{"formula": "ScSeCl", "case": "neutral Se vacancy in a sheet, 36-atom cell, from the pure elements", "xc": "LDA", "remark": "doubtful: it includes the strain energy of another functional's geometry", "E_form [eV]": 3.96}
{"formula": "Sn2Ni2BaO7", "sg": "I4/mmm", "case": "V_O^0 defect (6-fold site), 24-atom supercell", "xc": "r2SCAN", "remark": "not the ground state", "density of states within about 0.4 eV of the Fermi energy [states/eV per atom]": 0.007, "total spin moment m_s of the cell [Bohr magnetons]": 8.001, "max. atomic spin moment m_s [Bohr magnetons]": 1.686}
{"formula": "AlIn2As2Sb", "sg": "P1", "case": "V_In^0 defect (site 2 of 4), 24-atom simulation cell, with respect to the elemental phases", "xc": "SCAN", "remark": "doubtful: it includes the strain energy of another functional's geometry", "E_form [eV]": 2.61}
{"formula": "TaNbZn6", "sg": "P4/mmm", "xc": "PBEsol", "density of states within about 0.4 eV of the Fermi energy [states/eV per atom]": 0.343}
{"formula": "CsAuC2", "sg": "C2/m", "xc": "HSE06", "average volume per atom [A^3/atom]": 30.5}
{"formula": "barium chromate(V)", "sg": "R-3m", "xc": "PBEsol", "remark": "doubtful: the cells may differ in a second way, such as a distortion that only some of them made, so their differences needn't come from the stated change", "density of states within about 0.4 eV of the Fermi energy [states/eV per atom]": 0.398}
{"formula": "ZnNi4U", "sg": "F-43m", "case": "Hf_U defect, site fraction 1/4", "xc": "r2SCAN", "length of lattice vector a [Å]": 6.762, "mean dopant-site bond length (CN = 16) [Å]": 2.813, "per-atom volume change ΔV/V_0 [%]": -1.300}
{"formula": "Sr2B2S5", "sg": "P1", "case": "K substituting for Sr (8-fold site), 1 in 8", "xc": "r2SCAN", "calculated largest energy gap near the Fermi level [eV]": 2.562, "calculated HOMO-LUMO energy gap ΔE_HL [eV]": 0.254}